single gas-phase pair of neutral Rb and Pt atoms, lowest electronic state found, head-on collision, by centre-of-mass energy by scalar-relativistic r2SCAN (remark: not checked against measurements; lacks spin-orbit coupling, which matters here) → closest-approach distance at 1 eV 1.906 angstrom, closest-approach distance at 3 eV 1.815 angstrom, closest-approach distance at 10 eV 1.643 angstrom, closest-approach distance at 30 eV 1.437 angstrom, closest-approach distance at 100 eV 1.182 angstrom
single gas-phase pair of neutral Xe and Hg atoms, lowest electronic state found, head-on collision, by centre-of-mass energy by scalar-relativistic MP2 (remark: not checked against measurements) → closest-approach distance at 1 eV 2.703 angstrom, closest-approach distance at 3 eV 2.344 angstrom, closest-approach distance at 10 eV 1.954 angstrom, closest-approach distance at 30 eV 1.631 angstrom, closest-approach distance at 100 eV 1.312 angstrom, closest-approach distance at 300 eV 1.051 angstrom
an isolated pair of neutral Cr and Cs atoms, lowest electronic state found, head-on collision, by centre-of-mass energy by scalar-relativistic Hartree-Fock (remark: not checked against measurements) → closest-approach distance at 1 eV 2.762 angstrom, closest-approach distance at 3 eV 2.264 angstrom, closest-approach distance at 10 eV 1.830 angstrom, closest-approach distance at 30 eV 1.488 angstrom, closest-approach distance at 100 eV 1.150 angstrom, closest-approach distance at 300 eV 0.881 angstrom
single gas-phase pair of neutral Se and Te atoms, lowest electronic state found, head-on collision, by centre-of-mass energy by scalar-relativistic CCSD(T) (remark: not checked against measurements) → closest-approach distance at 1 eV 1.895 angstrom, closest-approach distance at 3 eV 1.826 angstrom, closest-approach distance at 10 eV 1.672 angstrom, closest-approach distance at 30 eV 1.460 angstrom, closest-approach distance at 100 eV 1.172 angstrom, closest-approach distance at 300 eV 0.919 angstrom